Crystal & System & Method & Remark & Result \\
\hline
cleavage of the Si–Si bond in the Si cluster model SiF$_3$-SiH$_2$OH by HF in water & 3 further explicit waters, etchant at 1 mol/L, associative path & ωB97M-V/SMD//B3LYP-D4 & this method missed its lab check & reactant-complex free energy at 25 °C, referenced to the free reactants 23.3 kJ mol⁻¹; Gibbs energy of the first transition state relative to the separated reactants (Si-F forms, Si-O forms and H transfer, 25 °C) 50.5 kJ/mol; G$_{rel}$ of the intermediate (adduct, 25 °C, separated reactants as reference) 29.1 kJ mol⁻¹; Gibbs energy at 25 °C of the second activated complex (Si–Si bond scission and 3 hydrogen transfers) taking the separated reactants as zero 80.5 kJ mol⁻¹; Gibbs free energy of the product complex relative to the separated reactants at 25 °C -122.5 kJ mol⁻¹ \\
the aqueous cleavage of the Ga-N bond of GaCl2(H2O)-NHGa(OH)2(H2O) (a cluster model of GaN) by H3PO4 & 3 further explicit waters, etchant at 1 mol/L, a path on which the metal first binds the new group & r²SCAN-D4/SMD//B3LYP-D4 & this method missed its lab check; includes the metal's uptake of water; the metal may hold too few waters; forms with a further bridge, which can be much lower, were left out & reactant-complex free energy at 25 °C, referenced to the free reactants -16.0 kJ mol⁻¹; Gibbs free energy change at 25 °C from the separated reactants to transition state 1 (Ga-O bond-forming step) 0.5 kJ mol⁻¹; relative free energy of the pre-cleavage intermediate carrying a new non-aqua ligand on the metal (25 °C, sum of isolated reactants set to zero) -29.2 kJ mol⁻¹; Gibbs free energy of TS2 (Ga–N bond cleavage) relative to the separated reactants at 25 °C 30.0 kJ mol⁻¹; Gibbs free energy of the product complex relative to the separated reactants at 25 °C -61.6 kJ mol⁻¹ \\
wet-etch step in which F⁻(aq) cleaves the B-O bond of B(OH)$_2$-OSi(OH)$_3$ (model cluster for borosilicate glass) & 2 further explicit waters, etchant at 1 mol/L, associative path & r²SCAN-D4/SMD//B3LYP-D4 & this method missed its lab check & reactant-complex free energy at 25 °C, referenced to the free reactants -18.9 kJ mol⁻¹; Gibbs free energy change at 25 °C from the separated reactants to transition state 1 (B-F bond-forming step) 9.2 kJ mol⁻¹; G$_{rel}$ of the intermediate (adduct, 25 °C, separated reactants as reference) -18.3 kJ mol⁻¹; Gibbs free energy of TS2 (B–O bond cleavage) relative to the separated reactants at 25 °C 49.2 kJ mol⁻¹; Gibbs free energy of the product complex relative to the separated reactants at 25 °C -15.1 kJ mol⁻¹ \\
the aqueous oxidation of the Ge-Si bond of Ge(SiH3)2(OH)-SiH3 (a cluster model of SiGe) by peracetic acid with HF & 3 further explicit waters, etchant at 1 mol/L, its parts already together, one-step oxidation & PBE0-D3(BJ)/SMD//B3LYP-D4 & this method missed its lab check & reactant-complex free energy at 25 °C, referenced to the free reactants 16.9 kJ mol⁻¹; ΔG‡ relative to separated reactants for Ge-O bond formation, Si-O bond formation, Ge-Si bond breaking, O-O bond breaking and H transfer, 25 °C 63.8 kJ mol⁻¹; Gibbs free energy of the product complex relative to the separated reactants at 25 °C -414.0 kJ mol⁻¹ \\
Si–Si bond cleavage by water in the Si cluster model Si(OH)$_3$-SiH$_2$SiH$_3$ in the aqueous phase & 3 further explicit waters, in pure water, associative path & ωB97M-V/C-PCM//B3LYP-D4 & this method missed its lab check & reactant-complex free energy at 25 °C, referenced to the free reactants 13.8 kJ mol⁻¹; free energy of intermediate 1 (adduct) at 25 °C with respect to the separated reactants 56.4 kJ mol⁻¹; Gibbs energy ΔG of the second TS (silicon–silicon bond cleavage and hydrogen transfer) relative to the separate reactants at 25 °C 96.8 kJ mol⁻¹; Gibbs free energy of the second intermediate (bond cleaved, new group on the central atom) relative to the separated reactants at 25 °C 65.1 kJ mol⁻¹; relative free energy of TS3 (2 H transfers, 25 °C, isolated reactants = 0) 74.7 kJ mol⁻¹; Gibbs free energy of the product complex relative to the separated reactants at 25 °C -94.0 kJ mol⁻¹ \\
aqueous-phase oxidation of the Si-Si bond of SiH$_3$-SiH$_3$ (Si cluster model) by HO$_2$⁻ & 1 further explicit water, etchant at 1 mol/L, multistep oxidation & LC-ωPBE-D3(BJ)/SMD//B3LYP-D4 & this method missed its lab check; with so few waters the separated reactants lie too high, so the etchant seems too reactive & reactant-complex free energy at 25 °C, referenced to the free reactants 31.9 kJ mol⁻¹; relative Gibbs energy of the intermediate (bond unbroken, 25 °C, separated reactants = 0) 16.5 kJ mol⁻¹; relative Gibbs energy of TS2 at 25 °C (forming Si–O, breaking Si–Si and O–O, separated reactants = 0) 60.9 kJ mol⁻¹; Gibbs free energy of the product complex relative to the separated reactants at 25 °C -495.1 kJ mol⁻¹ \\
aqueous oxidation of the Si-Si bond of SiH-Si at a corner of a ten-atom cage cut from silicon and capped with H, as on a (111) face (a cluster model of silicon) by H2O2 with F⁻ & 3 further explicit waters, etchant at 1 mol/L, its parts already together, multistep oxidation & ωB97M-V/SMD//B3LYP-D4 & this method missed its lab check & reactant-complex free energy at 25 °C, referenced to the free reactants 27.2 kJ mol⁻¹; ΔG(separated reactants → TS1) for Si-O formation with 2 H transfers at 25 °C 77.6 kJ mol⁻¹; relative Gibbs energy of the intermediate (bond unbroken, 25 °C, separated reactants = 0) 71.5 kJ mol⁻¹; free energy of the second transition state (formation of the Si-O bond, cleavage of the Si-Si and O-O bonds and 4 hydrogen transfers) with respect to the isolated reactants at 25 °C 103.1 kJ mol⁻¹; Gibbs free energy of the product complex relative to the separated reactants at 25 °C -434.5 kJ mol⁻¹ \\
aqueous cleavage of the Si-N bond of Si(OSi(OH)3)(OH)2-NHSiH3 (a cluster model of nitride with silica on it) by HF with H3PO4 & 3 further explicit waters, etchant at 1 mol/L, its parts already together, associative path & ωB97M-V/C-PCM//B3LYP-D4 & this method missed its lab check & reactant-complex free energy at 25 °C, referenced to the free reactants 16.0 kJ mol⁻¹; Gibbs free energy change at 25 °C from the separated reactants to transition state 1 (Si-F bond-forming step) 26.4 kJ mol⁻¹; G$_{rel}$ of the intermediate (adduct, 25 °C, separated reactants as reference) -15.9 kJ mol⁻¹; Gibbs free energy of TS2 (Si–N bond cleavage) relative to the separated reactants at 25 °C -10.2 kJ mol⁻¹; Gibbs free energy of the product complex relative to the separated reactants at 25 °C -53.7 kJ mol⁻¹ \\
aqueous oxidation of the Ge-H bond of GeH$_2$(SiH$_3$)-H (a SiGe cluster model) by H$_2$O$_2$ with F⁻ & 3 further explicit waters, etchant at 1 mol/L, its parts already together, one-step oxidation & ωB97M-V/C-PCM//B3LYP-D4 & this method missed its lab check & reactant-complex free energy at 25 °C, referenced to the free reactants 36.7 kJ mol⁻¹; Gibbs free energy of the product complex relative to the separated reactants at 25 °C -329.7 kJ mol⁻¹ \\
the aqueous cleavage of the Al-N bond of Al(OH)2(H2O)-NHAl(OH)2(H2O) (a cluster model of AlN) by two HF & 3 further explicit waters, etchant at 1 mol/L, its parts already together, a path on which the metal first binds the new group & ωB97M-V/C-PCM//B3LYP-D4 & this method missed its lab check; includes the metal's uptake of water; the metal may hold too few waters; forms with a further bridge, which can be much lower, were left out & reactant-complex free energy at 25 °C, referenced to the free reactants -48.9 kJ mol⁻¹; Gibbs free energy change at 25 °C from the separated reactants to transition state 1 (Al-F bond-forming step) -25.1 kJ mol⁻¹; relative Gibbs energy of intermediate 1 (bond intact, new group other than H2O on the metal center, 25 °C, separated reactants = 0) -89.5 kJ mol⁻¹; Gibbs energy at 25 °C of the second transition state, where the aluminum–fluorine bond forms, referenced to infinitely separated reactants -45.7 kJ mol⁻¹; Gibbs free energy of the product complex relative to the separated reactants at 25 °C -156.4 kJ mol⁻¹ \\
Si-H bond oxidation by ClO⁻ in water (Si cluster model Si(SiH$_3$)$_2$F-H) & 3 further explicit waters, etchant at 1 mol/L, multistep oxidation & PBE0-D3(BJ)/SMD//B3LYP-D4 & this method missed its lab check & reactant-complex free energy at 25 °C, referenced to the free reactants 24.2 kJ mol⁻¹; G$_{rel}$ of the intermediate (adduct, 25 °C, separated reactants as reference) 2.4 kJ mol⁻¹; Gibbs energy of TS II relative to the separated reactants, H–O bond formation, Si–H bond cleavage and O–Cl bond cleavage, 25 °C 39.6 kJ mol⁻¹; Gibbs free energy of the product complex relative to the separated reactants at 25 °C -389.5 kJ mol⁻¹ \\
aqueous Si-Ge scission with HF$_2$⁻ as the etching species (Si(GeH$_3$)(OH)$_2$-GeH$_3$ cluster for SiGe) & 1 further explicit water, etchant at 1 mol/L, associative path & ωB97M-V/SMD//B3LYP-D4 & this method missed its lab check; with so few waters the separated reactants lie too high, so the etchant seems too reactive & reactant-complex free energy at 25 °C, referenced to the free reactants 7.9 kJ mol⁻¹; Gibbs free energy change at 25 °C from the separated reactants to transition state 1 (Si-F bond-forming step) 45.2 kJ mol⁻¹; free energy of intermediate 1 (adduct) at 25 °C with respect to the separated reactants 24.0 kJ mol⁻¹; Gibbs free energy of TS2 (Si–Ge bond cleavage) relative to the separated reactants at 25 °C 38.5 kJ mol⁻¹; Gibbs free energy of the second intermediate (bond cleaved, new group on the central atom) relative to the separated reactants at 25 °C 15.2 kJ mol⁻¹; relative free energy of TS3 (2 H transfers, 25 °C, isolated reactants = 0) 17.6 kJ mol⁻¹ \\